Simulation summary

We ran SevenNet-0 (machine-learned potential) on Ca2 O4 Ti1 in Pbam and found that its Hill shear modulus is 64.89 GPa, its Young's modulus (Voigt–Reuss–Hill average) is 166.5 GPa, its Voigt-Reuss-Hill Poisson ratio ν_VRH is 0.283, its polycrystalline P-wave velocity is 7.662 km/s, its S-wave velocity of the polycrystalline material is 4.214 km/s and its elastic Debye temperature θ_D is 603.1 K.
We ran HSE on Cu1 Ir1 Mg4 in I422 and found that its electronic density of states near the Fermi level (within about 0.2 eV) is 0.141 states/eV per atom, its Hill shear modulus is 42.26 GPa, its Young's modulus (Voigt–Reuss–Hill average) is 105.2 GPa, its elastic stiffness c11 is 106.8 GPa, its elastic stiffness c12 is 61.60 GPa and its elastic stiffness c13 is 35.75 GPa.
We ran GGA-PBEsol on Al1 Bi1 Hg2 O6 in R3 and found that its ΔH_f is -1.16 eV atom⁻¹.
We ran r²SCAN on Be1 Ge1 Na2 Se4 in I-4 and found that its ΔH_f is -0.89 eV atom⁻¹.
When O6 Ru2 Sr1 in P-31m is calculated with GGA-PBEsol, the atomic volume is 13.5 Å³ per atom.
When Al2 As3 Bi1 In2 in Amm2 is calculated with GGA-PBEsol, the softest optical mode frequency at q = 0 (negative if unstable) is 15.39 cm^-1, the average κ_L at 300 K is 7.078 W/(m·K) and the mean κ_lat of the monoisotopic crystal at T = 300 K is 7.084 W/(m·K).
When CsRbBi2F8 in C2 is calculated with r²SCAN, the atomic volume is 19.1 Å³ per atom.
We ran r²SCAN+D3(BJ) on Ag1 Br8 Cu1 Ga2 in C2 (at 6 GPa) and found that its softest optical mode frequency at q = 0 (negative if unstable) is 30.28 cm^-1, its average high-frequency dielectric constant is 4.345 and its mean long-wavelength refractive index is 2.084.